Simulation summary

[DFT (PBEsol)] Mg3Zn5Ge4 (space group P-43m): volume = 19 Å³/atom
[LAK] InAlPAs (space group Pmm2, orthorhombic): volume = 25 Å³/atom
[DFT-LDA] CsKBr2 (space group R-3m, rhombohedral): volume = 37 Å³/atom
[B3LYP] Pb2HfTiO6 (space group R3), on the lattice of Pb2HfZrO6: calculated band gap = 3.8 eV
[SevenNet-0 (machine-learned potential)] AgAsO3 (space group C2/m, monoclinic): lowest optical phonon at the zone centre (negative if imaginary) = 55.19 cm⁻¹
[HSE06 hybrid DFT] sodium thioarsenate (space group I-43m, cubic): calculated smallest direct gap = 2.845 eV
[r2SCAN+D3(BJ)-ATM] VPt3Zn2 (space group P4/mmm, tetragonal): volume = 14 Å³/atom
[r2SCAN meta-GGA] Y3Se2SF3 (space group R32, rhombohedral): volume = 18 Å³/atom
[DFT (PBEsol)] TaNbC2 (space group P-6m2, hexagonal): calculated band gap = 0.0 eV
[DFT (PBEsol)] MgHgZn3Te5 (space group R3m) (remark: without LO-TO splitting): highest zone-center phonon frequency = 277 cm-1
[DFT (PBEsol)] RbLiGa2S4 (space group I-4), +2% biaxial strain in the (100) plane: lowest optical phonon at the zone centre (negative if imaginary) = 50.32 cm⁻¹
[r2SCAN meta-GGA] Pd2B (space group C2/m, monoclinic), fixed Ni2B cell: phonon-limited resistivity at 300 K = 4 μΩ cm
[DFT-LDA] Mg4Bi6O13 (space group Amm2, orthorhombic): calculated smallest direct gap = 2.274 eV
[DFT (PBEsol)] AuCuIn2O4 (space group P-6m2): elastic constant C44 = 16.96 GPa, Poisson's ratio (Hill average) = 0.379, longitudinal speed of sound in a polycrystal = 4.751 km/s, transverse speed of sound in a polycrystal = 2.095 km/s, elastic Debye temperature = 290.9 K
[Stillinger-Weber (force field)] Cd4Zn2Se2Te3S (space group P1, triclinic): lowest optical phonon at the zone centre (negative if imaginary) = 65.19 cm⁻¹
[HLE16] Pb2SrHf2O7 (space group I4/mmm, tetragonal): mean electron effective mass = 0.78 m_e